{"formula": "hafnium zirconate", "sg": "Pc, monoclinic", "case": "substitutional La on the Zr site (La_Zr), polar orthorhombic phase, Hf and Zr in alternate (001) planes, charge +1, spin 1, about C1 symmetry, nucleus: Hf with 7 O at 2.02 to 2.27 Å, 8.31 Å from the atom with the most spin", "xc": "hybrid DFT (HSE06)", "remark": "a lower, rearranged state exists; the defect's images may have set the spin's place; the isotropic part lacks core polarization", "smallest-magnitude principal value of the ¹⁷⁷Hf hyperfine tensor [MHz]": 5.32, "hafnium-177 hyperfine interaction tensor eigenvalue with the middle absolute value [MHz]": 5.48, "¹⁷⁷Hf principal hyperfine coupling constant (largest in magnitude) [MHz]": 12.9}
{"formula": "Ta4N3", "sg": "I4/mmm, tetragonal", "case": "V_N–H complex, the lowest of the inequivalent N sites, H next to 6 Ta", "xc": "PBEsol on rescaled r2SCAN geometries", "remark": "not checked against measurements; a site further from the vacancy may bind it more", "vacancy trapping energy of interstitial hydrogen neglecting zero-point energy (positive when trapping is favorable) [eV]": -0.16, "H–vacancy binding energy (relative to interstitial H, positive for attraction, with r2SCAN ZPE correction) [eV]": -0.20}
{"formula": "(111)-oriented bixbyite Y2O3 with a bare surface", "case": "surface O atom (bonded to H and 3 Y; 0.2 Å above the adsorbate-free surface's top heavy atom) beside reacted EtOH (split into C2H5O (on Y) and H (on O)), coverage 0.52 per nm²", "xc": "r2SCAN on r2SCAN+rVV10 geometries", "remark": "other products may be lower", "ground-state partial charge on O from Bader analysis [e]": -1.42, "O Bader charge (core-hole state, incl. hole charge) [e]": -0.85}
{"formula": "Ni2Al3", "sg": "P-3m1, trigonal", "case": "freestanding 0.4 nm thick membrane with (11-20) surface orientation, made, 2 atomic layers", "xc": "RPBE on rescaled r2SCAN geometries", "remark": "not checked against measurements", "E − E_bulk per atom at 0 K [eV/atom]": 0.662, "excess energy per unit nominal surface area at 0 K [J/m^2]": 1.52}
{"formula": "Cl/Cu(110) at a coverage of 8.4 atoms/nm²", "case": "recoil ejection of Cu from the surface, kick along the outward normal to the Cu atom, which has 7 Cu-Cu and 2 Cu-Cl bonds to the surface and lies 1.82 Å below the highest atom, 0.72 nm² cell at 0 K, one trajectory after a recoil of 6.24 eV, the departing fragment being the kicked atoms with any ligands that hung on them, less any that have broken away", "xc": "r2SCAN molecular dynamics", "peak force opposing the fragment's departure [eV/Å]": 2.72, "rise of the leaving fragment at the point of greatest force pulling it back [Å]": 4.73}
{"formula": "the reaction CH3CH2OH* → CH3CH2O* + H* on Rh(111) precovered with 2.5 Me-amd per nm²", "case": "1.57 nm² cell, Me-amd: N,N'-dimethylacetamidinate", "xc": "r2SCAN+rVV10//rev-vdW-DF2", "remark": "the same calculation in rev-vdW-DF2 missed its lab check on clean surfaces' barriers; any barrier to entering the layer is left out; the slab's lower magnetic state isn't used", "ETS − E(gas-phase reactant) [eV]": -0.25}
{"formula": "zirconium(III) nitride", "sg": "Fm-3m, cubic", "case": "V_Zr–P complex", "xc": "DFT (r2SCAN)", "remark": "not checked against measurements", "log₁₀ cv for 50% P trapping at 100 °C (cv in vacancies per host atom)": -35.6, "log₁₀ cv for 50% P trapping at 400 °C (cv in vacancies per host atom)": -20.0, "log₁₀ cv for 50% P trapping at 800 °C (cv in vacancies per host atom)": -12.8}
{"formula": "zinc-blende CdTe", "sg": "F-43m", "case": "vacancy of Te next to interstitial H, charge +1, C2v symmetry, local vibrational mode: the highest of 3, an asymmetric Cd-H-Cd stretch", "xc": "PBEsol at r2SCAN's lattice", "remark": "rough, as the stretch pulls hard on its neighbours", "harmonic frequency calculated in the 64-atom host supercell with one k-point [cm-1]": 1080}
{"formula": "amorphous In-Zn oxide (In:Zn = 1:3)", "case": "O atom (bonded to 2 In and 2 Zn; 2.45 Å from the defect) at an O vacancy with one H 4.1 Å away (charge -1; as H on metal; the missing O was bonded to 1 In and 3 Zn; the metals nearest to the vacant site are In at 1.4 Å, Zn at 1.8 Å, Zn at 2.1 Å, Zn at 2.7 Å and Zn at 3.3 Å)", "xc": "LAK on r2SCAN geometries", "remark": "such values missed their lab check; a learned potential made the glass; it may ionize in a larger cell; metals trap two of the electrons, and in HSE06 such forms are almost never as stable as charge +1; the sign means little, as η is near 1", "C_Q (e²qQ/h) of ¹⁷O [MHz]": 1.56}
{"formula": "gaseous Mo(NMe2)4", "case": "name: tetrakis(dimethylamido)molybdenum", "xc": "G0W0@ωB97X-D3(BJ)//ωB97X-D3(BJ)", "remark": "not checked against measurements", "vertical ionization energy from occupied level 7 (counted from the HOMO, degenerate levels as one) [eV]": 12.7, "vertical ionization energy from occupied level 8 (counted from the HOMO, degenerate levels as one) [eV]": 13.5, "vertical ionization energy from occupied level 9 (counted from the HOMO, degenerate levels as one) [eV]": 14.6, "vertical ionization energy from occupied level 10 (counted from the HOMO, degenerate levels as one) [eV]": 14.9, "vertical ionization energy from occupied level 11 (counted from the HOMO, degenerate levels as one) [eV]": 15.0, "vertical ionization energy from occupied level 12 (counted from the HOMO, degenerate levels as one) [eV]": 15.2}
{"formula": "CuAl", "sg": "C2/m", "case": "randomly placed Cl atoms on Cu sites, 6.0 per 100 lattice sites, or 12% of the Cu sites, atoms at rest, averaged over directions", "xc": "LDA + Kubo-Greenwood on PBEsol geometries", "remark": "the lattice partly rebuilt itself on relaxing", "ρ0 [μΩ·cm]": 97.1, "specific residual resistivity of the defects ρ0/c [μΩ cm per % of sites]": 16}
{"formula": "cation-codoped polar orthorhombic Hf0.5Zr0.5O2 containing Ca (3.12% of cation sites) and W (3.12% of cation sites)", "case": "stress-free, one quasi-random Hf15Zr15CaWO64 cell", "xc": "hybrid DFT (HSE06)", "remark": "not checked against measurements", "lattice parameter a [Å]": 5.266, "b lattice parameter [Å]": 5.050, "c-axis length [Å]": 5.080}